First-principles data

the aqueous oxidation of the Si-H bond of Si(NH2)3-H (a cluster model of hydrogen-rich nitride or polysilazane) by peracetic acid (3 further explicit waters, etchant at 1 mol/L, multistep oxidation) was studied in LC-ωPBE-D3(BJ)/SMD//B3LYP-D4 (remark: this method missed its lab check), where its free energy of the pre-reaction complex with respect to the isolated reactants at 25 °C equals 10.6 kJ mol⁻¹, its G(adduct intermediate) − G(separated reactants) at 25 °C equals -23.4 kJ mol⁻¹, its ΔG(TS2) vs. separated reactants (H–O forming, Si–H and O–O breaking, 25 °C) equals 46.0 kJ mol⁻¹ and its relative free energy of the product complex (PC) at 25 °C, with the sum of the isolated reactants set to zero equals -532.9 kJ mol⁻¹.
Within r2SCAN-D4/SMD//B3LYP-D4, the aqueous Si(OSiH3)(OH)2-OSiH3 + H3PO4 reaction (Si–O cleavage, SiO2 cluster model) (3 additional explicit water molecules, 1 M etchant, associative mechanism) (remark: this method missed its lab check) is found to have a free energy of the pre-reaction complex with respect to the isolated reactants at 25 °C of 12.5 kJ mol⁻¹, a G_rel of the 1st intermediate (adduct, T = 25 °C, referenced to separated reactants) of 44.7 kJ mol⁻¹, a free energy of the hydrogen-transfer transition state TS2 with respect to the isolated reactants at 25 °C of 57.6 kJ mol⁻¹, a ΔG(IM2) relative to isolated reactants (adduct, T = 25 °C) of 61.3 kJ mol⁻¹ and a relative free energy of the product complex (PC) at 25 °C, with the sum of the isolated reactants set to zero of 19.3 kJ mol⁻¹.
Within ωB97M-V/SMD//B3LYP-D4, the aqueous oxidation of the Si-H bond of SiH2(GeH3)-H (a cluster model of SiGe) by HO2⁻ (3 further explicit waters, etchant at 1 mol/L, multistep oxidation) (remark: this method missed its lab check) is found to have a free energy of the pre-reaction complex with respect to the isolated reactants at 25 °C of 17.3 kJ mol⁻¹, a Gibbs free energy of the first transition state (Si-O bond formation) relative to the separated reactants at 25 °C of 32.4 kJ mol⁻¹, a G(adduct intermediate) − G(separated reactants) at 25 °C of 12.4 kJ mol⁻¹ and a relative free energy of the product complex (PC) at 25 °C, with the sum of the isolated reactants set to zero of -417.0 kJ mol⁻¹.
Within PBE0-D3(BJ)/SMD//B3LYP-D4, the aqueous cleavage of the Si-O bond of Si(OSiH3)2(CH3)-OSiH3 (a cluster model of a low-k organosilicate) by NH2OH (by its O) (3 further explicit waters, etchant at 1 mol/L, associative path) (remark: this method missed its lab check) is found to have a free energy of the pre-reaction complex with respect to the isolated reactants at 25 °C of 30.0 kJ mol⁻¹, a Gibbs free energy of the first transition state (Si-O bond formation) relative to the separated reactants at 25 °C of 57.3 kJ mol⁻¹, a G(adduct intermediate) − G(separated reactants) at 25 °C of 54.1 kJ mol⁻¹, a free-energy change from the separated reactants to the second transition state (Si–O bond scission accompanied by hydrogen transfer) at 25 °C of 94.0 kJ mol⁻¹ and a relative free energy of the product complex (PC) at 25 °C, with the sum of the isolated reactants set to zero of 50.3 kJ mol⁻¹.
Within ωB97M-V/SMD//B3LYP-D4, the aqueous Si(NH2)3-NHSi(CH3)3 + HF reaction (Si–N cleavage, SiCN cluster model) (3 additional explicit water molecules, 1 M etchant, associative mechanism) (remark: this method missed its lab check) is found to have a free energy of the pre-reaction complex with respect to the isolated reactants at 25 °C of -5.9 kJ mol⁻¹, a Gibbs free energy of the first transition state (Si-F bond formation) relative to the separated reactants at 25 °C of 6.3 kJ mol⁻¹, a G_rel of the 1st intermediate (adduct, T = 25 °C, referenced to separated reactants) of -47.3 kJ mol⁻¹, a ΔG(IM2) relative to isolated reactants (adduct, T = 25 °C) of -8.7 kJ mol⁻¹, a free energy of the H-transfer transition state TS3 relative to the isolated reactants at 25 °C of 7.5 kJ mol⁻¹ and a G(INT3, adduct) − G(separated reactants) at 25 °C of -17.9 kJ mol⁻¹.
the oxidation of the Ge–Si bond in the SiGe cluster model GeH2(SiH3)-SiH3 by ClO⁻ in water (extra explicit H2O: 3, etchant: 1 mol/L, mechanism: one-step oxidation) was studied in LC-ωPBE-D3(BJ)/SMD//B3LYP-D4 (remark: this method missed its lab check), where its free energy of the pre-reaction complex with respect to the isolated reactants at 25 °C equals 32.7 kJ mol⁻¹, its Gibbs energy of the transition state relative to the separated reactants (Ge-O forms, Si-O forms, Ge-Si breaks and O-Cl breaks, 25 °C) equals 78.6 kJ/mol and its relative free energy of the product complex (PC) at 25 °C, with the sum of the isolated reactants set to zero equals -368.5 kJ mol⁻¹.
Within LC-ωPBE-D3(BJ)/SMD//B3LYP-D4, the aqueous GaCl2(H2O)-AsH2 + HF reaction (Ga–As cleavage, GaAs cluster model) (3 additional explicit waters, etchant concentration 1 mol/L, via initial coordination of the entering group to the metal) (remark: this method missed its lab check; includes the metal's uptake of water; the metal may hold too few waters) is found to have a free energy of the pre-reaction complex with respect to the isolated reactants at 25 °C of 2.6 kJ mol⁻¹, a ΔG_TS1 referenced to the separate reactants (Ga–F bond making and H transfer, T = 25 °C) of 28.5 kJ mol⁻¹, a ΔG of the first intermediate (bond unbroken, new non-aqua ligand on the metal) vs. separated reactants at 25 °C of 2.1 kJ mol⁻¹, a free energy of the hydrogen-transfer transition state TS2 with respect to the isolated reactants at 25 °C of 35.7 kJ mol⁻¹, a ΔG of the second intermediate vs. separated reactants (bond intact, new ligand other than H2O on the metal, 25 °C) of 1.4 kJ mol⁻¹ and a relative free energy of the product complex (PC) at 25 °C, with the sum of the isolated reactants set to zero of -15.4 kJ mol⁻¹.
Within ωB97M-V/C-PCM//B3LYP-D4, H3O⁺-mediated Si–O bond hydrolysis in Si(OSiH3)2(OCH3)–OSiH3 (SiO2 cluster model) in aqueous solution (3 additional explicit water molecules, 1 M etchant, associative mechanism) (remark: this method missed its lab check; probably too high, as the hydronium must stay beside the bond) is found to have a free energy of the pre-reaction complex with respect to the isolated reactants at 25 °C of 41.0 kJ mol⁻¹, a relative Gibbs free energy of TS1 (Si-O bond forming and 2 H transfers, 25 °C, separated reactants set to zero) of 92.1 kJ mol⁻¹, a G_rel of the 1st intermediate (adduct, T = 25 °C, referenced to separated reactants) of 84.7 kJ mol⁻¹, a ΔG(IM2) relative to isolated reactants (adduct, T = 25 °C) of 81.9 kJ mol⁻¹, a ΔG(isolated reactants → transition state 2) for cleavage of the Si–O bond at 25 °C of 84.6 kJ mol⁻¹ and a relative free energy of the product complex (PC) at 25 °C, with the sum of the isolated reactants set to zero of 52.8 kJ mol⁻¹.